Task: estimate the RPBE//rev-vdW-DF2 result for Al(N(CH3)2)(CH3)_ads → Al(CH3)_ads + N(CH3)2_ads on Al-terminated D023-ZrAl3(110) (remark: this method puts whole depositions too far uphill).
Answer: reaction energy (each species adsorbed separately) -0.18 eV

Q: What does RPBE + defect scattering theory give for off-center substitutional Cl at the Lu site in LuSi (No. 63) (remark: not checked against measurements; another form may be the real one)?
A: The residual resistivity in the dilute limit (averaged over directions) is 69.1 μΩ cm per at.%.

Q: What does r²SCAN on HSE06 geometries give for the Li_Zn-W_In complex in InGaZnO4 (No. 10) (Ga and Zn ordered in rows, charge +1, spin 1/2, on the In site with 6 O at a mean 2.19 Å, about C1 symmetry, nucleus: In with 6 O at 2.14 to 2.26 Å, 3.34 Å from the atom with the most spin) (remark: sensitive to the k-mesh)?
A: The quadrupole coupling eQVzz/h of ¹¹⁵In is 149 MHz and the net spin on the atom (in its Voronoi cell) is 0.019 electrons.

Task: estimate the ωB97M-V//ωB97X-D3(BJ) result for the gas-phase silylation WH2Cp2 + SiHCl3 → WH(SiCl3)Cp2 + H2 (remark: not checked against measurements).
Answer: reaction enthalpy at 298 K -73.4 kJ/mol, Gibbs energy of reaction at 100 °C and 1 bar -52.5 kJ/mol, Gibbs energy of reaction at 200 °C and 1 bar -46.7 kJ/mol, Gibbs energy of reaction at 300 °C and 1 bar -41.2 kJ/mol and Gibbs energy of reaction at 400 °C and 1 bar -35.9 kJ/mol

Q: What does DFT-PBEsol give for Sb_i diffusion in m-ZrO2 (path: the lowest for long-range travel within one plane, charge -1) (remark: a rival form or path lies close; not checked against measurements)?
A: The lowest principal value of the saddle's elastic dipole less the ground state's orientation average (positive if it expands the crystal) is -5.2 eV, the middle principal value of the saddle's elastic dipole less the ground state's orientation average (positive if it expands the crystal) is 10.4 eV and the highest principal value of the saddle's elastic dipole less the ground state's orientation average (positive if it expands the crystal) is 14.7 eV.

Task: estimate the HSE06 ΔSCF on r²SCAN+rVV10 geometries result for an Al atom (bonded to 3 Cl, and to O of the surface) of intact adsorbed AlCl3 on low quartz SiO2(10-10) with 7.6 vicinal hydroxyls per nm² (coverage 0.76 per nm²) (remark: not checked against measurements).
Answer: core-level Al 2p3/2 binding-energy shift (relative to Al bonded to 3 Cl in gaseous AlCl3) -1.66 eV

Task: estimate the B3LYP-D4/C-PCM result for the third intermediate in the aqueous cleavage of the Si-N bond of Si(SiH3)2(NH2)-NHSiH3 (a cluster model of silicon-rich nitride) by OH⁻ (3 further explicit waters, etchant at 1 mol/L, associative path; at this point: adduct).
Answer: Si-N distance (bond to the leaving group) 1.849 Å

Q: What does r²SCAN+rVV10 give for a free-standing wurtzite (P6_3mc) ZnO(10-10) slab with 6 cation layers (2×1 cell, bare, doped with 1 In for Zn and 1 N for O per 34 Å² cell, dopants in the middle layers) (remark: not checked against measurements)?
A: The mean effective coordination number of In is 4.0, the mean bond length of In is 2.090 Å, the mean Bader charge of In is 1.72 e, the mean number of cations bound to N is 4, the mean bond length of N is 1.970 Å and the mean Bader charge of N is -1.50 e.

Q: What does rev-vdW-DF2 give for the reaction Al(CH3)I2* → Al(CH3)I* + I* on Mo(110) (remark: this method missed its lab check; a bond is so stretched that an adsorbate may be little more than its pieces; a pose with a barely broken bond is lower)?
A: The activation barrier from the adsorbed reactant is 0.16 eV.

Task: estimate the HSE06 on r²SCAN geometries result for B on Ga's site at the threading edge (a-type) dislocation in GaN (P63mc) (Burgers vector 1/3⟨11-20⟩, line along [0001], glide plane (1-100), core structure: 8 ring, one defect per 10.4 Å of line) (remark: the same calculation in r2SCAN missed its lab check in Si).
Answer: binding energy to the dislocation (positive if they attract, Fermi level 0.65 eV above the valence band) 3.82 eV and binding energy to the dislocation (positive if they attract, Fermi level 2.84 eV above the valence band) 3.82 eV

Q: What does PBEsol ΔSCF on HSE06 geometries give for an Al atom (bonded to 5 O at 1.79 to 1.86 Å; 2.4 Å from the defect's centre; 0.8 Å into the amorphous Al2O3 from the interface) at an O vacancy (charge +2; at the interface) in a stack of Hf0.5Zr0.5O2 (orthorhombic, (100) orientation) on Al2O3 (amorphous) (remark: atoms' shifts narrowly missed their lab check; one small model of the interface; the alloy is an ordered stand-in; the frozen core made Al's shifts 12% off in test molecules)?
A: The core-level Al 2p binding-energy shift (relative to the same atom without the defect) is 0.58 eV, the initial-state part of the Al 2p shift (relative to the same atom without the defect) is 0.55 eV and the final-state (screening) part of the Al 2p shift (relative to the same atom without the defect) is 0.03 eV.

Task: estimate the r²SCAN-D4//ωB97X-D3(BJ) result for the gas-phase formation of BBr2SCH3 and HBr from BBr3 and CH3SH by protonolysis.
Answer: reaction enthalpy at 298 K -22.9 kJ/mol

Q: What does transition-state theory on r²SCAN+rVV10 with PBEsol's prefactor give for a single Cr adatom at a B step (with a triangular microfacet) of Pt(111) (remark: this method missed its lab check on barriers; the slab's magnetism may be an artefact)?
A: The rate per path of hopping along the step's foot (25 °C) is 130000 s⁻¹, the rate per path of hopping along the step's foot (100 °C) is 3.8e+06 s⁻¹, the rate per path of hopping along the step's foot (250 °C) is 1.7e+08 s⁻¹ and the rate per path of hopping along the step's foot (400 °C) is 1.4e+09 s⁻¹.

Task: estimate the LAK on r²SCAN geometries result for an In atom (bonded to 6 O at 2.07 to 2.44 Å) in non-crystalline In–Ga–Zn oxide with [In]:[Ga]:[Zn] = 1:2:1 (defect-free, quenched sample 8) (remark: such values missed their lab check, which had only other elements; a learned potential made the glass; the sign means little, as η is near 1).
Answer: quadrupole coupling C_Q of ¹¹⁵In -126 MHz

Task: estimate the DFT-PBEsol result for polar o-ZrO2 co-doped on the cation sublattice with Y (6.25%) and Mo (3.12%) (stress-free, one quasi-random Zr29Y2MoO64 cell) (remark: not checked against measurements).
Answer: lattice constant a 5.267 Å, lattice constant b 5.063 Å and lattice constant c 5.084 Å

Task: estimate the r²SCAN+rVV10 result for a supported Zn_5 cluster on bare ZrN(100) (lowest form found, unreacted with the surface) (remark: this method missed its lab check; a larger cell may hold a lower, longer shape).
Answer: binding energy per atom against isolated adatoms (positive if bound) 0.34 eV, energy per atom relative to the bulk metal 0.42 eV, binding energy per atom against free atoms (positive if bound) 1.27 eV and energy to split into adsorbed clusters of 3 and 2 atoms 0.84 eV

Task: estimate the DFT-HSE06 result for the Ag_Zn-V_O complex in wurtzite ZnO (No. 186) (net spin 1 μB at charge 0 and 0 μB at charge -1) (remark: one charge is never the lowest (negative U); such barriers missed their lab check, and real ones can be far lower).
Answer: classical capture barrier from the configuration-coordinate curves (electron capture at charge 0) 0.00 eV, Marcus capture barrier (electron capture at charge 0) 0.01 eV and Marcus capture barrier (hole capture at charge -1) 0.23 eV

Q: What does binary-encounter-Bethe (BEB) theory on G0W0 levels//ωB97X-D3(BJ) give for gaseous Zn(OH)2 (name: dihydroxozinc) (remark: not checked against measurements)?
A: The total electron-impact ionization cross section at 100 eV is 7.03 Å², the total electron-impact ionization cross section at 200 eV is 6.41 Å², the total electron-impact ionization cross section at 500 eV is 4.35 Å² and the total electron-impact ionization cross section at 1000 eV is 2.84 Å².

Q: What does ωB97M-V//ωB97X-D3(BJ) give for the breakup of free HfCl2(NH3)⁻ (a cluster of weakly interacting fragments) into the HfCl2⁻ anion and neutral NH3 (remark: not checked against measurements)?
A: The dissociation energy at 0 K is 0.19 eV.

Q: What does DFT-HSE06 give for the Se_Si-Sn_Si complex in Si-I (in its lowest form at each charge)?
A: The transition level above valence band (+1/0) is 0.93 eV, the pressure coefficient of the transition level's height above the valence band (+1/0) is -9 meV/GPa and the pressure coefficient of the transition level's depth below the conduction band (+1/0) is -9 meV/GPa.

Q: What does ωB97X-D3(BJ) give for the reactant-side complex in the gas-phase protolytic ligand exchange Ti(CH3)Cl3 + HN(CH3)2 → Ti(N(CH3)2)Cl3 + CH4 (singlet)?
A: The H-C distance (bond that the reaction forms) is 2.89 Å and the H-C Mayer bond order (bond that the reaction forms) is 0.00.

Q: What does r²SCAN on r²SCAN+rVV10 geometries give for an F atom (in CHF; bonded to C) of reacted CHF3 (split into CHF (on N) and 2 × F (on Si)) on bare β-Si3N4(0001) (coverage 0.67 per nm²) (remark: the surface is metastable, as it has a lower form; other products may be lower; less sure, as electrons probably drifted into a level that the hole pulls down)?
A: The Bader charge of F (with the core hole, counting its charge) is 0.06 e and the adsorbate's gain of Bader electrons with the core hole (which overstates the charge transfer) is 0.47.

Q: What does harmonic transition-state theory on r²SCAN+rVV10//rev-vdW-DF2 give for the reaction Cu(dmap)2* → Cu(CH3N(CH3)CH2C(CH3)O)(dmap)* + H* on Al-terminated θ-CuAl2(001) precovered with 16.4 H per nm² (1.83 nm² cell, dmap: 1-dimethylamino-2-propoxide) (remark: the same calculation in rev-vdW-DF2 missed its lab check on clean surfaces' barriers; the surface itself rearranges; a bond is so stretched that an adsorbate may be little more than its pieces; the layer rearranges into a higher form than its reference, and a lower one may exist; an adsorbed state may be short-lived; it may split as it lands; the saddle has no imaginary mode on a rigid slab; may include a further rebuilding of the surface; may be too fast, as any rise to the separated fragments isn't counted)?
A: The log10 of the forward rate constant in s⁻¹ (200 °C) is -7.3, the log10 of the forward rate constant in s⁻¹ (300 °C) is -3.8 and the log10 of the forward rate constant in s⁻¹ (400 °C) is -1.3.

Task: estimate the HSE06 on r²SCAN geometries result for a Ga atom (neighbours O at 1.83, 1.85 and 1.86 Å; nearest metal Zn at 2.70 Å; 1.56 Å from the defect) with the most spin in its sphere at an O vacancy with one H 3.4 Å away (charge 0; as H on metal; the missing O was bonded to 1 Ga and 3 Zn; the metals nearest to the vacant site are Ga at 1.6 Å, Zn at 1.9 Å, Zn at 2.4 Å, Zn at 2.5 Å and Zn at 3.3 Å) in amorphous Ga-Zn oxide (Ga:Zn = 1:5) (remark: not checked against measurements; a learned potential made the glass; the structure isn't a minimum in HSE06; this method's Ga and In couplings were 30 to 70% too small in two measured radicals; the isotropic part lacks core polarization; this form is never the stable one in HSE06).
Answer: isotropic ⁶⁹Ga hyperfine coupling 1296 MHz, principal ⁶⁹Ga hyperfine value (smallest in size) 1218 MHz, principal ⁶⁹Ga hyperfine value (middle in size) 1223 MHz and principal ⁶⁹Ga hyperfine value (largest in size) 1446 MHz